compound, symmetry, theory, remark, result
Zn2Si2AsP3, C2, HSEsol, -, volume per atom 19.2 A^3/atom
AgMoO2(AsO4), P212121, Boltzmann equation in the hybrid HSE06, -, "phonon ⟨Γ/ω⟩ at room temperature (HSE06, BTE) 9.09 %"
AgCuInGaTe4, I-4, HSE, -, net magnetic moment μ 0.00 μB per atom
ScSi2, Cmmm, "r2SCAN, for the best-conducting or the mean polarisation", above a zero of ε1 at 1.25 eV that is too damped to count, first plasmon energy Ep (best-conducting or mean polarisation) 17.18 eV